| compound | system | method | remark | result |
|---|---|---|---|---|
| bare Co(0001) | ordered monolayer of the phosphonic acid C2H7O3P (R-PO(OH)2 → RPO3H* + ½ H2, R = ethyl), 3.17 molecules per nm², 1 per cell | optB88-vdW on rev-vdW-DF2 geometries | this kind of calculation missed its lab check; such changes were mostly too negative; noisy by about 0.05 eV | Φ$_{coated}$ − Φ$_{uncoated}$ -1.50 eV |
| a Si dangling bond (backed by two Si and one O) with added H near the interface of HfO2/SiO2 on Si(001) | 0.5 Å into the Si from interface 4, the lower (001) face of Si against SiO2 | HSE | one site in one model; a lower structure may be missing; this method missed its lab check | binding energy of H relative to a free H atom (positive if bound), charge state 0 before and after binding 3.64 eV; binding energy referenced to a single H atom in vacuum (p-type limit with E$_F$ at the Si VBM, positive for exothermic binding) 3.39 eV; H binding energy with respect to the isolated atom, Fermi energy at the centre of the Si band gap (positive if binding is favourable) 3.64 eV; hydrogen binding energy referenced to the free atom for a Fermi level at the silicon conduction band edge (positive when bound) 3.60 eV |
| amorphous 2:1:1 indium-gallium-zinc oxide | Zn atom (bonded to 4 O; to 5 O without the defect; 2.39 Å from the defect) at an O vacancy (charge +2; the missing O was bonded to 2 In and 2 Zn; nearest metals Zn at 2.2 Å, Zn at 2.4 Å, In at 2.5 Å, In at 2.7 Å and Ga at 2.9 Å) | HSE06 on r²SCAN geometries | such values missed their lab check; a learned potential made the glass; includes a lasting rearrangement of the glass | C_Q (e²qQ/h) of ⁶⁷Zn 42.2 MHz |
| aqueous conversion of [Ga(C3H2O4)2(H2O)2]⁻ (octahedral, singlet, ligand bound by 4 carboxyl O) to [Ga(C3H2O4)(C3H3O4)(OH)(H2O)2]⁻ (octahedral, singlet, ligand bound by 3 carboxyl O, protonated at carboxyl O) | balanced by liquid water; ligand, in any protonation state: malonate | r²SCAN-D4/SMD//B3LYP-D4 with no outer waters | not checked against measurements | change in standard Gibbs free energy at 25 °C 26.1 kJ mol⁻¹ |